DFT results

CH₄N₂Te in #62
functional: rVV10
remark: doubtful
hole mass (harmonic mean over directions): 1.617 m_e

LiLuNiPb in #216
functional: GGA-PBEsol
hole mass (harmonic mean over directions): 0.241 m_e
shear modulus (Hill average): 56.20 GPa
Young's modulus (Hill average): 138.5 GPa
elastic constant C11: 144.5 GPa
elastic constant C12: 56.97 GPa

C₂H₁₂Ga₂N₂ in #14, at 0.5 gigapascals
functional: r2SCAN+D4
remark: doubtful
hole mass (harmonic mean over directions): 2.160 m_e

SnPb₇Se₄Te₄ in #6
functional: rev-vdW-DF2
remark: doubtful
hole mass (harmonic mean over directions): 0.106 m_e

Li₂SrGeSe₄ in #121, at 0.5 gigapascals
functional: GGA-PBEsol
hole mass (harmonic mean over directions): 0.566 m_e
median energy of the optical transitions: 5.154 eV

CuBiW₂O₈ in #1, at 10 gigapascals
functional: GGA-PBEsol
remark: doubtful: the gap is so narrow that the bands may be inverted
hole mass (harmonic mean over directions): 1.415 m_e

K₅AgO₂Se in #123
functional: WC
hole mass (harmonic mean over directions): 1.958 m_e
shear modulus (Hill average): 13.01 GPa
Young's modulus (Hill average): 34.03 GPa
elastic constant C11: 55.08 GPa
elastic constant C12: 10.22 GPa

Ge₂N₂O in #44, +2% biaxial strain parallel to (100), zero out-of-plane strain
functional: r2SCAN+rVV10
hole mass (harmonic mean over directions): 1.312 m_e
energy relative to the unstrained cell: 5.216 meV/atom
mean in-plane stress, positive in tension: 3.499 GPa

Ba₃SrNi₄O₈ in #44, uniaxial strain ∥ [001]: -1%
functional: r²SCAN
remark: doubtful
hole mass (harmonic mean over directions): 1.358 m_e

KRb₃Li₄Te₄ in #107, -0.5% (001) biaxial strain
functional: LDA
hole mass (harmonic mean over directions): 0.687 m_e

C₁₀H₆I₂N₂O₄ in #2
functional: r2SCAN+D4
hole mass (harmonic mean over directions): 3.628 m_e

TlCdCrBr₆ in #149
functional: GGA-PBEsol
hole mass (harmonic mean over directions): 4.394 m_e
largest spin moment on one atom: 2.877 μB
magnetocrystalline anisotropy (positive for an easy axis): -0.004 meV/atom
magnetocrystalline anisotropy per volume (positive for an easy axis): -0.021 MJ/m³
orbital moment of the most magnetic element: 0.016 μB

Ca₂LaTaO₆ in #148
functional: SOGGA
hole mass (harmonic mean over directions): 2.761 m_e
shear modulus (Hill average): 63.00 GPa
Young's modulus (Hill average): 163.4 GPa
elastic constant C11: 249.1 GPa
elastic constant C12: 116.6 GPa

Zn₂SbPO₆ in #63
functional: GGA-PBEsol
hole mass (harmonic mean over directions): 1.383 m_e

PbSnS₃ in #63
functional: HLE17
hole mass (harmonic mean over directions): 0.742 m_e

Na₄CuI₅ in #166
functional: r²SCAN
hole mass (harmonic mean over directions): 1.615 m_e